{"formula": "Ge2SeS", "sg": "Pmn21", "xc": "r2SCAN+rVV10", "net spin moment [μ_B/atom]": 0.0}
{"formula": "KCoO2", "sg": "P6_3/mmc", "xc": "r2SCAN meta-GGA", "net spin moment [μ_B/atom]": 0.0}
{"formula": "Pt14CuGe", "sg": "P4/mmm", "xc": "r2SCAN meta-GGA", "net spin moment [μ_B/atom]": 0.0}
{"formula": "Ni3Zn2B", "sg": "P4_132", "xc": "r2SCAN meta-GGA", "net spin moment [μ_B/atom]": 0.0}